Calculated properties

crystal & symmetry & method & calculated minimum direct band gap (G0W0+SOC) [eV] & lowest direct bandgap relative to the fundamental bandgap (one-shot GW with spin-orbit interaction) [eV] \\
\hline
NaLiNb2O6 & R3 & G0W0 from r²SCAN (with r²SCAN's spin-orbit coupling added) & 5.12 & 0.05 \\